Calculated properties

According to r2SCAN, Mg4AgAl in I422 has a Fermi-level DOS projected onto Ag 4d orbitals (per eV per Ag atom) of 0.040 and a Fermi-level DOS projected onto Al 3p orbitals (per eV per Al atom) of 0.53. According to r2SCAN+U, Fe2VP3O12 in C2/c has a conduction-band density-of-states effective mass of 24 m0, an effective DOS Nc (T = 300 K) of 3e+21 cm^-3, an energy offset of the next same-spin conduction band of 0.77 eV, a valence-band hole effective mass of 34 m0, a mh* (DOS) of 15 m0 and an effective valence band density of states (300 K) of 1.5e+21 cm^-3. According to r2SCAN+rVV10, C15H11Br2N3Zn in C2/c has an occupation n_1s per H atom of 0.7, a VBM-referenced center of mass of the occupied H 1s partial DOS of -5.87 eV, an occupation n_4p per Br atom of 5.7 and a VBM-referenced center of mass of the occupied Br 4p partial DOS of -0.54 eV. According to r2SCAN+rVV10, K5O2Cl2 in C2/m has a K–O nearest-neighbor distance of 2.57 angstrom and a K–Cl nearest-neighbor distance of 3.05 angstrom. At the r2SCAN level, Ag2EuBaTe2F2 in P4mm shows a spontaneous magnetization of 0.43 T. According to r2SCAN, BiNi2Sc2 in P4/mbm has a mean interband ε″ (800–2500 nm) of 29. At the r2SCAN level, SnSc6P2S3 in C2/m shows a Fermi-level DOS projected onto Sc 3d orbitals (per eV per Sc atom) of 0.55, a Fermi-level DOS projected onto Sn 5s orbitals (per eV per Sn atom) of 0.003, a Fermi-level DOS projected onto Sn 5p orbitals (per eV per Sn atom) of 0.25, a Fermi-level DOS projected onto P 3p orbitals (per eV per P atom) of 0.058 and a Fermi-level DOS projected onto S 3p orbitals (per eV per S atom) of 0.059. According to r2SCAN, Pt7ScCa2Si3 in I-4m2 has an absorption cross section per particle volume (C_abs/V) for a small sphere immersed in water, 400 to 700 nm of 15 μm²/μm³ and an absorption cross section per particle volume (C_abs/V) for a small sphere immersed in water, 700 to 1350 nm of 4.3 μm²/μm³. At the r2SCAN level, FeMo2Ta3 in P4/mmm shows a net magnetic moment μ of 0.00 Bohr magnetons per atom. At the r2SCAN level, Sr6PdPt in R-3 shows an average partial charge on strontium by Bader partitioning of 0.92 e, an average partial charge on palladium by Bader partitioning of -2.66 e and an average partial charge on platinum by Bader partitioning of -2.83 e. At the r2SCAN shifted to the HSE06 gap level, MgRb6F8 in Fm-3m shows a photon energy at which the direct absorption coefficient reaches 10 μm⁻¹ of 9.24 eV, an α_dir(589 nm) of 0.00 per μm and an ideal PCE at 0.5 μm absorber thickness (direct transitions only) of 0.0 %. At the r2SCAN shifted to the HSE06 gap level, Ta2Ba2TeO10 in Pbca shows a photon energy at which the direct absorption coefficient reaches 1 μm⁻¹ of 5.35 eV, a calculated absorption onset relative to the band gap of 0.32 eV, a photon energy at which the direct absorption coefficient reaches 10 μm⁻¹ of 5.64 eV, an α_dir(589 nm) of 0.00 per μm and an ideal PCE at 0.5 μm absorber thickness (direct transitions only) of 0.0 %. According to r2SCAN, YAg5Zn7 in Imm2 has a ΔHf of -0.09 eV atom⁻¹. At the r2SCAN level, PbInNa in P4/nmm shows an In–Pb nearest-neighbor distance of 3.11 angstrom and a Na–Pb nearest-neighbor distance of 3.29 angstrom. At the r2SCAN level, DyZnPO in R-3m shows a bulk modulus B of 111 GPa. According to r2SCAN, Rh3IrPt2 in P4/mmm has a calculated band-gap energy of 0.00 eV. According to r2SCAN, V2Ti3Si3 in P6_3/mcm has a maximum ρλ over the transport axes of 50.4 ×10⁻¹⁶ Ω m². At the r2SCAN level, Ru2MgSrGe2 in P4mm shows an elastic constant C11 of 163 GPa, an elastic constant C12 of 43.8 GPa, an elastic constant C13 of 41.0 GPa, an elastic constant C33 of 73.8 GPa, an elastic constant C44 of 25.7 GPa and an elastic constant C66 of 71.7 GPa. At the r2SCAN+rVV10 level, C8H6N3NaO2 in C2/c shows an electron effective mass along a direction 2° from [100] of 3.2 m0, an electron effective mass along the b axis of 5.6 m0 and an electron effective mass in a direction tilted 2 degrees from the perpendicular to the ab plane of 11 m0. At the HSE06 level, MnLaCsS3 in Cmcm shows a calculated smallest direct gap of 3.10 eV. At the r2SCAN level, V4SiC2As in P-6m2 shows an ωp of 3.88 eV, a root-mean-square Fermi velocity of 3.17 ×10⁵ m/s, a bulk resistivity × electron mean free path of 12.3 ×10⁻¹⁶ Ω m², a minimum plasma energy ħω_p of 3.81 eV, an ωp,max of 4.01 eV and a best-axis ρλ of 12.1 ×10⁻¹⁶ Ω m². According to r2SCAN, GaMn5V6 in Immm has an ωp of 3.56 eV, a root-mean-square Fermi velocity of 2.97 ×10⁵ m/s, a bulk resistivity × electron mean free path of 13.9 ×10⁻¹⁶ Ω m², a minimum plasma energy ħω_p of 3.03 eV, an ωp,max of 4.12 eV and a best-axis ρλ of 11.0 ×10⁻¹⁶ Ω m². At the r2SCAN+rVV10 level, C10H5ClO3 in P-1 shows an occupation n_2p per C atom of 2.6, a VBM-referenced center of mass of the occupied C 2p partial DOS of -5.31 eV, an occupation n_1s per H atom of 0.7, a VBM-referenced center of mass of the occupied H 1s partial DOS of -5.99 eV, an occupation n_2p per O atom of 4.3 and a VBM-referenced center of mass of the occupied O 2p partial DOS of -3.94 eV. According to r2SCAN+rVV10, Nd3Au3Bi4 in I-43d has a splitting of the top two valence bands of 0.00 eV.